DFT results

r2SCAN gives substitutional arsenic on the selenium site (As_Se) in a sheet of HfSe2 (hafnium(IV) selenide) (substituted fraction x = 1/32) a unit-cell edge length a of 3.764 Å, a thickness excluding van der Waals radii of 3.167 Å, a mean dopant–neighbour distance over the 3 closest atoms of 2.624 Å and a ΔA_atom/A_atom of -0.612 %.
r2SCAN predicts that Li2TlI2Cl (space group I-42m, no. 121) (remark: doubtful: the cell and its end members may not have kept one structure) has a mixing enthalpy with respect to P-4m2 Li2TlI3 and P-4m2 Li2TlCl3 of 28.18 meV per atom.
vdW-DF-cx gives Na substituting for Ba in Ba2CaS3 (space group P-3m1) (1 in 8) (remark: doubtful: it includes the strain energy of another functional's geometry) a substitution energy E_sub of 3.80 eV.
HSE06 gives K3ScH5F (space group P1) (remark: doubtful: the cell and its end members may not have kept one structure) a mixing enthalpy with respect to C2/m K3ScF6 and C2/m K3ScH6 of -1.842 meV per atom.
HSE06 gives a Ta2WMo2(0 1 0) slab (space group Fmm2, no. 42) (9.1 Å thick film) a calculated electronic band gap of 0.00 eV.
optB86b-vdW gives 6R-TaS2 (space group R3m) an average DOS within approximately ±0.4 eV of the Fermi level of 0.538 states/eV per atom.
r2SCAN gives an YScPd(0 0 1) slab (space group Pnma, no. 62) (12.5 Å thick film) a specific surface energy of 1.23 J/m².
r2SCAN predicts that substitutional phosphorus on the arsenic site (P_As) in CsZnAs (space group C2/m, no. 12) (substituted fraction x = 1/12) has a calculated largest gap near EF of 1.406 eV and a calculated HOMO-LUMO gap of 1.406 eV.
optB86b-vdW predicts that Cs3KAg2As2 (space group Pm, no. 6) has a formation energy from the elements of -0.42 eV per atom.
HISS+SOC gives the (100) surface of LuInO3 (space group Pnma) (11.4 Å film) an electron affinity (EA) of 3.35 eV.
r2SCAN+D3(BJ) gives a 2D form of HfTiS2Se2 (space group Pm, no. 6) (2L) a mean NN distance of 2.496 Å, a thickness excluding van der Waals radii of 9.153 Å and a mean interlayer spacing ⟨d⟩ of 6.029 Å.
r2SCAN gives a neutral tellurium-on-zinc antisite defect (Te_Zn) in KLiZnTe2 (space group I-4m2, no. 119) (pure-element reservoirs, 25-atom supercell) a defect formation energy of 2.41 eV.